Crystal  System  Theory  Remark  Result
amorphous multicomponent oxide with In, Ga and Zn cations in a mole ratio of 1:2:1  O atom (bonded to 1 In, 1 Ga and 1 Zn at 1.85 to 2.27 Å), defect-free, quenched sample 6  r2SCAN with semicore states  such values missed their lab check; a learned potential made the glass  ¹⁷O QCC (C_Q) 5.33 MHz
amorphous multicomponent oxide with In, Ga and Zn cations in a mole ratio of 3:2:1  O atom (bonded to 2 In and 2 Ga; 3.51 Å from the defect) at an O vacancy with two H 2.1 and 4.1 Å away (charge +2; as one H on metal and a hydroxyl; the missing O was bonded to 1 In and 2 Ga; the metals nearest to the vacant site are Ga at 2.4 Å, In at 2.5 Å, Ga at 2.6 Å, In at 3.2 Å and In at 3.3 Å)  LAK on r2SCAN geometries  such values missed their lab check; a learned potential made the glass  ¹⁷O QCC (C_Q) -2.72 MHz
a-InGaO (In:Ga = 1:2)  O atom (bonded to 2 In and 1 Ga; 3.34 Å from the defect) at an O vacancy (charge +2; the missing O was bonded to 3 Ga; nearest metals Ga at 1.9 Å, Ga at 2.2 Å, Ga at 2.6 Å, In at 2.8 Å and Ga at 3.1 Å)  r2SCAN  such values missed their lab check; a learned potential made the glass; includes a lasting rearrangement of the glass  ¹⁷O QCC (C_Q) 4.48 MHz; quadrupolar asymmetry parameter ηQ 0.44
amorphous Ga-Zn oxide (Ga:Zn = 2:1)  O atom (bonded to 2 Ga and 1 Zn; 3.51 Å from the defect) at an O vacancy (charge 0; the missing O was bonded to 3 Ga; nearest metals Ga at 1.6 Å, Ga at 1.7 Å, Zn at 3.4 Å, Zn at 3.4 Å and Ga at 3.5 Å)  LAK on r2SCAN geometries  such values missed their lab check; a learned potential made the glass; includes a lasting rearrangement of the glass  ¹⁷O QCC (C_Q) 5.28 MHz
amorphous Ga2O3  O atom (bonded to 3 Ga; 3.70 Å from the defect) at an O vacancy with one H 2.4 Å away (charge -1; as H on metal; the missing O was bonded to 4 Ga; the metals nearest to the vacant site are Ga at 1.2 Å, Ga at 1.5 Å, Ga at 3.2 Å, Ga at 3.4 Å and Ga at 3.4 Å)  HSE06 on r2SCAN geometries  such values missed their lab check; a learned potential made the glass; metals trap two of the electrons  ¹⁷O QCC (C_Q) 5.82 MHz
amorphous In-Zn oxide (In:Zn = 5:1)  O atom (bonded to 3 In; 3.84 Å from the defect) at an O vacancy holding two H (charge 0; as two H on metals; the missing O was bonded to 2 In and 1 Zn; nearest metals Zn at 1.9 Å, In at 2.2 Å, In at 2.4 Å, Zn at 3.2 Å and In at 3.4 Å)  r2SCAN  such values missed their lab check; a learned potential made the glass; the structure isn't a minimum in HSE06  ¹⁷O QCC (C_Q) 5.57 MHz; quadrupolar asymmetry parameter ηQ 0.43
a-GaZnO (Ga:Zn = 5:1)  O atom (bonded to 3 Ga; 2.99 Å from the defect) at an O vacancy holding two H (charge +2; as one H on metal and a hydroxyl; the missing O was bonded to 3 Ga; nearest metals Ga at 1.8 Å, Ga at 1.8 Å, Ga at 2.5 Å, Ga at 3.3 Å and Ga at 3.4 Å)  HSE06 on r2SCAN geometries  such values missed their lab check; a learned potential made the glass  ¹⁷O QCC (C_Q) 6.37 MHz
a-InZnO (In:Zn = 2:1)  O atom (of a hydroxyl; neighbours Zn at 2.12 Å (which has 4 O), In at 2.17 Å (6 O), In at 2.30 Å (6 O); H at 0.979 Å; 0.98 Å from the defect) at interstitial H (charge -1; as a hydroxyl; nearest metals Zn at 2.5 Å, In at 2.5 Å, Zn at 2.5 Å, In at 2.9 Å and Zn at 3.1 Å)  r2SCAN  such values missed their lab check; a learned potential made the glass; it may ionize in a larger cell; metals trap two of the electrons, and in HSE06 such forms are almost never as stable as charge +1  ¹⁷O QCC (C_Q) -5.29 MHz; quadrupolar asymmetry parameter ηQ 0.70
amorphous multicomponent oxide with In, Ga and Zn cations in a mole ratio of 1:3:6  O atom (bonded to 2 Ga and 1 Zn at 1.84 to 2.04 Å), defect-free, quenched sample 6  r2SCAN with semicore states  such values missed their lab check; a learned potential made the glass  ¹⁷O QCC (C_Q) 4.71 MHz
amorphous multicomponent oxide with In, Ga and Zn cations in a mole ratio of 3:1:2  O atom (bonded to 2 In, 1 Ga and 1 Zn; 2.82 Å from the defect) at interstitial H (charge -1; as a hydroxyl; nearest metals Ga at 2.3 Å, Zn at 2.5 Å, In at 2.6 Å, In at 2.8 Å and Zn at 2.8 Å)  LAK on r2SCAN geometries  such values missed their lab check; a learned potential made the glass; it may ionize in a larger cell; metals trap two of the electrons, and in HSE06 such forms are almost never as stable as charge +1  ¹⁷O QCC (C_Q) -1.15 MHz
a-InGaO (In:Ga = 2:1)  O atom (bonded to 3 In and 1 Ga; 2.35 Å from the defect) at an O vacancy holding two H (charge +2; as one H on metal and a hydroxyl; the missing O was bonded to 1 In and 2 Ga; nearest metals Ga at 2.0 Å, Ga at 2.1 Å, In at 2.4 Å, In at 3.0 Å and Ga at 3.7 Å)  LAK on r2SCAN geometries  such values missed their lab check; a learned potential made the glass  ¹⁷O QCC (C_Q) 3.30 MHz
a-InZnO (In:Zn = 1:5)  O atom (bonded to 4 Zn; 3.66 Å from the defect) at an O vacancy (charge 0; the missing O was bonded to 1 In and 3 Zn; nearest metals Zn at 1.7 Å, Zn at 1.9 Å, Zn at 2.0 Å, In at 2.6 Å and Zn at 3.1 Å)  LAK on r2SCAN geometries  such values missed their lab check; a learned potential made the glass; it may ionize in a larger cell; the sign means little, as η is near 1  ¹⁷O QCC (C_Q) 2.67 MHz
amorphous multicomponent oxide with In, Ga and Zn cations in a mole ratio of 1:1:2  O atom (bonded to 2 Ga and 1 Zn; 3.10 Å from the defect) at an O vacancy with one H 3.7 Å away (charge -1; as H on metal; the missing O was bonded to 2 Ga and 1 Zn; the metals nearest to the vacant site are Zn at 1.4 Å, In at 1.9 Å, Zn at 2.3 Å, Ga at 3.0 Å and Zn at 3.3 Å)  r2SCAN  such values missed their lab check; a learned potential made the glass; metals trap two of the electrons, and in HSE06 such forms are almost never as stable as charge +1  ¹⁷O QCC (C_Q) 5.43 MHz; quadrupolar asymmetry parameter ηQ 0.41
a-GaZnO (Ga:Zn = 1:2)  O atom (bonded to 1 Ga and 2 Zn at 1.84 to 1.98 Å), defect-free, quenched sample 6  LAK on r2SCAN geometries  such values missed their lab check; a learned potential made the glass  ¹⁷O QCC (C_Q) 4.10 MHz
a-InGaO (In:Ga = 3:1)  O atom (bonded to 3 In and 1 Ga at 1.85 to 2.26 Å), defect-free, quenched sample 8  r2SCAN with semicore states  such values missed their lab check; a learned potential made the glass  ¹⁷O QCC (C_Q) -2.99 MHz
amorphous In-Ga-Zn oxide (In:Ga:Zn = 5:1:3)  O atom (bonded to 4 In; 3.77 Å from the defect) at an O vacancy with one H 2.4 Å away (charge -1; as H on metal; the missing O was bonded to 2 In, 1 Ga and 1 Zn; the metals nearest to the vacant site are In at 1.5 Å, In at 1.8 Å, Zn at 2.6 Å, Ga at 2.9 Å and Zn at 3.7 Å)  HSE06 on r2SCAN geometries  such values missed their lab check; a learned potential made the glass; it may ionize in a larger cell; metals trap two of the electrons, and in HSE06 such forms are almost never as stable as charge +1; the sign means little, as η is near 1  ¹⁷O QCC (C_Q) -2.48 MHz